* Sn$_2$GeSi$_2$ [C2/m]: vdW-DF3-opt1 density of states within about 0.2 eV of the Fermi level 0.051 states/eV per atom